| Compound | Symmetry | Case | Theory | Result |
|---|---|---|---|---|
| AgCuF6 | R-3 | (10-10) surface, 4.5 Å film | r2SCAN+rVV10 | theoretical minimum direct energy gap 0.914 eV |
| ordered RuCl2.5I0.5 | Amm2, orthorhombic | neutral V_Cl (site 1 of 3), pure-element reservoirs, 32-atom supercell | r2SCAN+D3(BJ) | energy of formation 2.6 eV |